{"formula": "Sr₂Nb₂O₇", "sg": "No. 12", "case": "(110) surface plane, 16.9 Å thick film", "xc": "HSE03", "ionization potential [eV]": 7.1}
{"formula": "Ga₅N₂P₃", "sg": "No. 44", "case": "(100) surface plane, 7.1 Å thick film", "xc": "HSEsol", "ionization potential [eV]": 6.0}
{"formula": "Sc₂Zr₂O₇", "sg": "No. 12", "case": "(010) surface plane, 8.9 Å thick film", "xc": "rSCAN", "ionization potential [eV]": 7.2}
{"formula": "SnGeBi₄Te₈", "sg": "No. 10", "case": "atomically thin sheet, number of layers: 2", "xc": "HSE", "ionization potential [eV]": 5.2}
{"formula": "Cd₂ZnS₂Te", "sg": "No. 8", "case": "(010) surface plane, 6.2 Å thick film", "xc": "BEEF-vdW", "ionization potential [eV]": 5.9}
{"formula": "PtS₂", "case": "atomically thin sheet", "xc": "r²SCAN", "ionization potential [eV]": 6.6}
{"formula": "Li₂O", "sg": "No. 62", "case": "(001) surface plane, 8.7 Å thick film", "xc": "WC", "ionization potential [eV]": 3.8}
{"formula": "ullmannite-type IrSbSe", "sg": "No. 198", "case": "(001) surface plane, 9.3 Å thick film", "xc": "vdW-DF-cx", "ionization potential [eV]": 4.9}